Simulation summary

crystal  case  method  remark  result
otherwise clean Ge(001)-2×1  reaction CH3* → CH2* + H* (decomposition of an adsorbed fragment; the group's H moves to a surface Ge atom that is bonded to its site, and its C atom bonds to a surface Ge atom that is bonded to its site) at neighbouring atoms of two dimers in one row (Ge-CH3 and Ge-H), 2.56 nm² cell  transition-state theory on RPBE//r²SCAN+rVV10  r2SCAN+rVV10 missed its lab check on barriers  decadic logarithm of the kinetic constant for passing over the barrier, k in s⁻¹, at 300 °C -3.5; decadic logarithm of the kinetic constant for passing over the barrier, k in s⁻¹, at 400 °C -1.1; decadic logarithm of the kinetic constant for passing over the barrier, k in s⁻¹, at 500 °C 0.6
α-cristobalite SiO₂(101) surface with a single-silanol density of 4.9 nm⁻²  reaction O-Fe(iPr-amd)* + HCOOH → O-Fe(O2CH)* + HiPr-amd (co-reactant's ligand exchange; following O-H* + Fe(iPr-amd)2 → O-Fe(iPr-amd)* + HiPr-amd; the grafted Fe is bonded to one O and one OH of the surface; iPr-amd = N,N'-diisopropylacetamidinato), surface supercell of 1.63 nm²  transition-state theory on rev-vdW-DF2//r²SCAN+rVV10  r2SCAN+rVV10 missed its lab check on barriers; a lower path may exist; the products lie above the transition state  log10 of the rate coefficient in s⁻¹ for crossing the barrier out of the adsorbed state at 100 °C 11.0; log10 of the rate coefficient in s⁻¹ for crossing the barrier out of the adsorbed state at 200 °C 11.5; log10 of the rate coefficient in s⁻¹ for crossing the barrier out of the adsorbed state at 300 °C 11.7; log10 of the rate coefficient in s⁻¹ for crossing the barrier out of the adsorbed state at 400 °C 11.9